Computed values

Q: What does DFT-r2SCAN give for the asymmetric 52.2° Σ75 (3 -4 0)/(2 -11 10) grain boundary of CsCl-type NiAl with interstitial oxygen (MLIP stability rank 45/141 (rank 1 most stable), solute coverage 0.81 atoms/nm²) (remark: not checked against measurements; counted from an added atom in the bulk, though it's lower there on a host's site)?
A: The segregation energy from an interstitial site in bulk NiAl (negative if bound) is -1.04 eV.